Computed values

formula; symmetry; system; theory; remark; result
Al; -; slab model of the (0001) surface, ca. 14 Å thick, outermost aluminum exchanged for titanium; HSE; doubtful; workfunction 4.5 eV
VS2N3Cl2; P-1; neutral Va_N center (next to 2 S), supercell size: 32 atoms, reference: pure elements; rVV10; -; formation energy E_f -0.3 eV
intermetallic Sc4CoCu3; P4/mmm; -; GGA-PBEsol; -; "C13 80.56 GPa; C33 149.4 GPa; C44 50.35 GPa; maximum local spin moment 0.524 μB; VRH Poisson's ratio 0.312; polycrystalline P-wave velocity 5.421 km/s"
cadmium chromium fluoride CdCrF6; R-3; Ga_Cd center, 1 of 4 replaced; r²SCAN; -; "lattice parameter a 5.050 Å; lattice parameter c 13.92 Å; ⟨d⟩ from the doped site to its 6 NNs 1.916 Å; atomic volume change ΔΩ/Ω0 -3.793 %"